Computed values

the oxygen vacancy with an added hydrogen atom near the interface of SiO₂ deposited on the polar faces of GaN (interface 1 between GaN (Ga face, (0001)) and amorphous SiO₂, 5.8 Å into the SiO₂) was studied in HISS (remark: one site in one model; the passivant doesn't stay bonded at the defect; the defect moves or rebonds away from this site; not checked against measurements), where its E_pass (vs. H₂ molecules, E_F at GaN midgap, exothermic if negative) equals -1.22 eV.

Within HISS, an O vacancy with added H near the interface of amorphous HfO2 on monolayer WS2 (1.1 Å into the amorphous HfO2 from interface 1) (remark: one site in one model; the defect moves or rebonds away from this site; a lower structure may be missing; the passivant doesn't stay bonded at the defect; includes a wider rearrangement of the stack; not checked against measurements) is found to have a passivation reaction energy (exothermic negative), exchanging atoms with H₂ gas molecules, Fermi level at mid-gap of monolayer WS₂ of -0.93 eV.

an O vacancy with added H near the interface of amorphous HfO2 on amorphous InGaZnO4 (1.1 Å into the amorphous HfO2 from interface 1) was studied in HISS (remark: one site in one model; the defect moves or rebonds away from this site; a lower state of another sort isn't counted; a lower structure may be missing; the passivant doesn't stay bonded at the defect; includes a wider rearrangement of the stack; not checked against measurements), where its E_reaction (passivation, H₂ reservoir) at E_F = E_midgap of amorphous InGaZnO₄, negative for exothermic equals -2.33 eV.